* SnVS<sub>4</sub> (P3m1): PBE+D3(BJ) lattice constant a 3.473 Å, lattice constant c 11.40 Å, density 4.153 g/cm³, mean distance to the nearest neighbour 2.470 Å, shortest distance from Sn to its first shell of neighbours 2.529 Å, longest distance from Sn to its first shell of neighbours 2.531 Å
* Sr4FeV2O10 (I4/mmm): PBE+U lattice constant a 3.927 Å, lattice constant c 28.18 Å
* fluorite-type mercury(II) fluoride, under 2.5 GPa pressure: GGA-PBEsol lattice constant a 5.506 Å, density 9.492 g/cm³, mean distance to the nearest neighbour 2.384 Å, shortest distance from F to its first shell of neighbours 2.384 Å, longest distance from F to its first shell of neighbours 2.384 Å, change in volume -2.257 %; vs observed: HgF2 (fluorite, Fm-3m) at ambient pressure: a = 5.537 Å (298 K)
* SrCaO<sub>4</sub> (I422), [001] axis strained uniaxially by -1.5%: GGA-PBEsol lattice constant a 4.862 Å, lattice constant c 6.212 Å, density 4.336 g/cm³, mean distance to the nearest neighbour 1.827 Å, shortest distance from O to its first shell of neighbours 1.484 Å, longest distance from O to its first shell of neighbours 1.484 Å
* ZnCoPb<sub>2</sub>S<sub>4</sub> (P4/mmm): GGA-PBEsol lattice constant a 4.432 Å, lattice constant c 9.809 Å, density 5.747 g/cm³, mean distance to the nearest neighbour 2.363 Å
* In3GaTe2Se2 (F222): r²SCAN lattice constant a 7.025 Å, lattice constant b 11.59 Å, lattice constant c 11.78 Å, density 5.728 g/cm³, mean distance to the nearest neighbour 2.889 Å, shortest distance from In to its first shell of neighbours 2.628 Å
* MnS (manganese monosulfide) (Cmc2<sub>1</sub>), [001] axis strained uniaxially by +0.5%: GGA-PBEsol lattice constant a 3.809 Å, lattice constant b 6.400 Å, lattice constant c 6.353 Å, density 3.731 g/cm³, mean distance to the nearest neighbour 2.315 Å, shortest distance from Mn to its first shell of neighbours 2.315 Å; vs observed: unstrained MnS (α, Fm-3m): density = 3.99 g/cm³ (pycnometry)
* InAuTe<sub>2</sub> (P-6m2), under 2 GPa pressure: DFT-LDA lattice constant a 4.577 Å, lattice constant c 20.46 Å, density 7.609 g/cm³, mean distance to the nearest neighbour 2.728 Å